{"formula": "amorphous form of In2O3", "case": "In atom (with a share of the trapped electrons; neighbours O at 2.07, 2.13, 2.14 and 2.40 Å; nearest metal In at 2.85 Å; 2.9 Å from the defect) at interstitial H (charge -1; as a hydroxyl; nearest metals In at 2.7 Å, In at 2.8 Å, In at 2.9 Å, In at 3.0 Å and In at 3.1 Å)", "xc": "r2SCAN", "remark": "a learned potential made the glass; it may ionize in a larger cell; metals trap two of the electrons, and in HSE06 such forms are almost never as stable as charge +1", "additional s electron count in the atom's sphere compared with its defect-free value": 0.06}
{"formula": "In-Zn-O in the amorphous phase (In:Zn at. ratio 2:1)", "case": "In atom (neighbours O at 2.08, 2.11, 2.19, 2.20, 2.34 and 2.35 Å; nearest metal In at 3.12 Å; 6.65 Å from the defect) at an O vacancy holding one H (charge 0; as H on metal; the missing O was bonded to 4 In; nearest metals In at 2.0 Å, In at 2.2 Å, In at 2.2 Å, In at 2.7 Å and Zn at 3.6 Å)", "xc": "r2SCAN", "remark": "not checked against measurements; a learned potential made the glass; it may ionize in a larger cell; this method's Ga and In couplings were 30 to 70% too small in two measured radicals; the isotropic part lacks core polarization; this form is never the stable one in HSE06", "isotropic hyperfine constant A_iso of ¹¹⁵In [MHz]": 105, "¹¹⁵In HFCC (smallest-magnitude principal component) [MHz]": 102, "A_mid(¹¹⁵In) (hyperfine principal value of intermediate magnitude) [MHz]": 103, "A_max(¹¹⁵In) (hyperfine principal value of largest magnitude) [MHz]": 109}
{"formula": "wurtzite Al0.83Sc0.17N with Ga on 8.33% of the cation sites", "case": "stress-free, one quasi-random Al36Sc8Ga4N48 cell, uniform polarization reversal through the layered hexagonal structure", "xc": "r2SCAN+rVV10", "remark": "this method missed its lab check; real films switch at far lower fields", "intrinsic coercive field for forward switching, from the steepest slope of the energy path [MV/cm]": 23.3, "Ec (intrinsic, max. path slope, backward) [MV/cm]": 23.1}
{"formula": "hydroxylated wz-ZnO(0001) (5.6 μ-OH nm⁻²)", "case": "surface O atom (bonded to 2 H and Zn; donating 2 H bonds to O; 0.5 Å above the adsorbate-free surface's top heavy atom) beside reacted acetic acid (split into C2H3O2 (on Zn) and H (on O)), adsorption density 0.92 nm⁻²", "xc": "r2SCAN+rVV10", "remark": "the slab has an unscreened polarization field; other products may be lower", "minimum O–H bond length [Å]": 0.98, "O-H bond length (max) [Å]": 0.99, "O-Zn bond distance [Å]": 2.07, "closest H···O contact among donated hydrogen bonds [Å]": 1.79}
{"formula": "SiH2(NHtBu)2 adsorbed on chlorinated monoclinic HfO2(-111), with 2.3 terminal Cl and 6.9 bridging Cl per nm²", "case": "undissociated, 0.76 molecules/nm²", "xc": "r2SCAN+rVV10", "deformation energy of the substrate [eV]": 0.01, "adsorbate contribution to the deformation energy [eV]": 0.09, "adsorbate-surface interaction energy E_int at the adsorbed geometry [eV]": -0.76, "E_ads,nl (nonlocal dispersion part of the adsorption energy) [eV]": -0.54}
{"formula": "Ti-doped polar orthorhombic HfO2 (Pca2₁) with Ti on 12.5% of cation sites", "case": "(001) film, in-plane biaxial strain 0%, a single quasi-random Hf28Ti4O64 configuration", "xc": "HSE06 on r2SCAN+rVV10 geometries", "remark": "not checked against measurements", "calculated band gap (counting any defect levels) [eV]": 4.6}
{"formula": "Y/Nb co-substituted Pca2₁ ZrO2 (Y on 6.25% of cation sites, Nb on 6.25% of cation sites)", "case": "one Zr28Y2Nb2O64 quasi-random supercell as a single-domain (001) film, equibiaxial strain of 0%, Voigt axes set with 1 on the long axis and 3 on the polarization vector counted from the fluorite structure", "xc": "r2SCAN+rVV10", "remark": "not checked against measurements", "piezoelectric tensor element e33 [C m⁻²]": -1.74, "piezoelectric tensor element e31 [C m⁻²]": -1.87, "piezoelectric tensor element e32 [C m⁻²]": -1.97, "piezoelectric tensor element e15 [C m⁻²]": -0.27, "piezoelectric tensor element e24 [C m⁻²]": 0.79}
{"formula": "polar orthorhombic (Pca21) HfO2 with Lu on 12.5% of the cation sites and Ta on 12.5% of the cation sites", "case": "stress-free, one quasi-random Hf24Lu4Ta4O64 cell, single domain, axis 1 the long one and 3 along the polarization as counted from fluorite", "xc": "r2SCAN", "remark": "not checked against measurements", "C11 [GPa]": 353, "C22 [GPa]": 399, "C33 [GPa]": 390, "C23 [GPa]": 128, "C13 [GPa]": 101, "C12 [GPa]": 134}
{"formula": "the reaction CH3OH* + Cl* → CH3O* + HCl* on Ir(111) precovered with 7.8 Cl per nm²", "case": "1.03 nm² cell", "xc": "rev-vdW-DF2", "remark": "not checked against measurements; the layer rearranges into a higher form than its reference, and a lower one may exist; the search may have missed a lower arrangement of the layer", "energy of reaction with all species adsorbed separately [eV]": 1.01}
{"formula": "isolated neutral Hf–Au atom pair", "case": "pair potential normalized to the Coulomb repulsion of the bare nuclei, lowest electronic state obtained", "xc": "scalar-relativistic r2SCAN", "remark": "not checked against measurements; lacks spin-orbit coupling, which matters here", "screening function at an interatomic distance of 1.1 Å": 0.00246, "screening function at an interatomic distance of 1.2 Å": 0.00168, "screening function at an interatomic distance of 1.3 Å": 0.00114, "screening function at an interatomic distance of 1.4 Å": 0.000771, "screening function at an interatomic distance of 1.5 Å": 0.000512, "screening function at an interatomic distance of 1.6 Å": 0.000331}
{"formula": "O atom in an interstitial site of the asymmetric 22° (10 -9 -1 7)/(5 -11 6 7) GB in hcp Ru", "case": "number 2 of 136 candidate sites, most stable first, ranked by a machine-learned force field, solute areal density 0.84 nm⁻²", "xc": "PBEsol", "remark": "not checked against measurements", "solute segregation energy with respect to the most stable solute site in bulk Ru (negative for attraction) [eV]": -2.51}
{"formula": "the gas-phase reaction CHCl3 → CHCl2 + Cl", "xc": "a collision-limit estimate on PBE0-D3(BJ)", "remark": "not checked against measurements", "upper bound on log10(k∞/s⁻¹) at 200 °C": -15.7, "upper bound on log10(k∞/s⁻¹) at 300 °C": -9.9, "upper bound on log10(k∞/s⁻¹) at 400 °C": -5.8}